First-principles data

grain-boundary diffusion of Y along the (10-12)[1-210] symmetric tilt boundary of hcp Ru was studied in RPBE (remark: the same calculation in r2SCAN missed its lab check), where its segregation energy from its most stable site in bulk Ru (negative if bound) equals -1.42 eV.